Computed values

Compound, Symmetry, Method, Remark, Enthalpy of mixing ΔH_mix with respect to pure Fd-3m germanium and Fd-3m silicon [meV atom⁻¹]
ordered Si0.625Ge0.375, "P-43m, cubic", WC, doubtful: it includes the strain energy of another functional's geometry, 14.47
ordered Si0.375Ge0.625, "P-43m, cubic", PBEsol, doubtful, 20.66